Q: What does MS1 give for monoclinic InGa2B2As5 [Cm]?
A: The calculated E_gap (HOMO-LUMO) is 0.000 eV.

Task: estimate the r²SCAN result for a vanadium-for-titanium substitution (14-fold site) in trigonal Ti10Sn7 [P-31m] (1 in 20).
Answer: density of states N(E) averaged over approximately EF ± 0.4 eV 0.793 states/eV per atom

Q: What does PBEsol give for a (001)-oriented surface of orthorhombic CeAgSi2 [Cmcm] (6.2 Å film)?
A: The net spin moment is 0.2 μB/atom.

Task: estimate the BLYP result for a (001)-oriented surface of monoclinic ordered CaIrGa0.5Al0.5 [C2/c] (6.2 Å film).
Answer: vacuum work function 2.8 eV

Task: estimate the rVV10 result for a two-dimensional crystal of tetragonal ThNI [P4/nmm] (3 layers).
Answer: calculated minimum direct band gap 2.609 eV

Q: What does r²SCAN give for a neutral As vacancy in LaZrAs [P4/nmm] (24-atom cell, from the pure elements)?
A: The E_form is 5.1 eV.

Q: What does PBEsol give for Lu2HfIn5 [Cmmm]?
A: The bulk modulus K is 74 GPa.

Task: estimate the LDA result for a neutral tin vacancy defect (VSn) in orthorhombic MgSnO2 [Aem2] (32-atom cell, from the pure elements) (remark: doubtful: it includes the strain energy of another functional's geometry).
Answer: E_form 1.1 eV

Q: What does r²SCAN give for orthorhombic FeSc2Ge2 [Immm]?
A: The lattice parameter a is 3.914 Å, the unit-cell edge length b is 5.483 Å, the unit cell dimension c is 8.177 Å, the calculated density is 5.508 g cm⁻³, the mean NN distance is 2.577 Å and the average nearest-neighbor distance around Ge (CN = 10) is 2.750 Å.

Task: estimate the r²SCAN result for a neutral lead vacancy defect (VPb) (site 1 of 4) in monoclinic Pb7S2Se5 [C2/m] (42-atom cell).
Answer: average nearest-neighbor outward relaxation at the defect site 0.069 Å and max. displacement of host atoms 0.130 Å

Q: What does OFR2 give for a neutral lanthanum vacancy defect (VLa) (14-fold site) in orthorhombic La3Pd [Cmcm] (24-atom cell, Pd-rich) (remark: doubtful: it includes the strain energy of another functional's geometry)?
A: The E_form is 1.3 eV.

Task: estimate the HSE06 result for Sr3In4Ga2 [C2/m].
Answer: calculated bandgap energy 0.0 eV